r2SCAN+rVV10 gives tetragonal Al2GaMg (space group P4/mmm) an E_form of -0.01 eV atom⁻¹.

r²SCAN predicts that orthorhombic Gd2H3O3Y (051) (space group Imm2) has a γ_surf of 1.00 J m⁻².

r²SCAN gives tetragonal C4NbTi3 (space group I4/mmm) a logarithmically averaged phonon energy ħω_log of 42.7 meV, a λL (clean limit, r2SCAN) of 46 nm, a clean-limit coherence length (r2SCAN) of 660 nm and a λ⟨ω²⟩ (r2SCAN) of 1170 meV².

r²SCAN predicts that orthorhombic La2LuO10S4Ti4Y (100) (space group Amm2) has a γ_surf of 1.02 J m⁻².

r²SCAN predicts that Ag2AuRhS4 (space group Pbam) has a magnetic moment per atom of 0.00 μ_B/atom.

r²SCAN gives Ag6TeO12 (space group R-3) a calculated band gap of 0.17 eV.

HSE06, on the structure from r2SCAN+U, of the electrons alone, at long wavelengths predicts that monoclinic CaFe3Na4O16P4 (space group P2/m) has an index of refraction of 1.664 and a linear birefringence of 0.029.

r²SCAN predicts that orthorhombic IrMgRhS4 (space group Imma) (temperature: 300) has a phonon thermal conductivity along the c axis at 300 K from r2SCAN Boltzmann transport calculations of 22.61 W/mK.

r2SCAN+rVV10 gives rhombohedral CdS2TaTl2 (space group R3m) a width of the energy window where the principal components of Re ε differ in sign of 0.65 eV, a metric chroma (C*) of 8, a CIE 1976 lightness (L*) of 82, an a* of -2, a b* (yellowness/blueness) of 7 and a minimum plasma frequency over polarization directions of 3.14 eV.

phonons alone in r2SCAN, at 300 K predicts that trigonal Al2Ge2Pm (space group P-3m1) has an electron λ_mfp (300 K, r2SCAN) of 9.5 nm.

r2SCAN+U predicts that orthorhombic GdMoO6Ti (space group Pmc2_1) has a density of 6.19 g/cm^3 and an E_compound − E_competing phases of 17 meV/atom.

r2SCAN with the coupling to phonons predicts that CsTa6S8 (space group P-6) has a r2SCAN Sommerfeld coefficient of 6.57 mJ/(mol K²).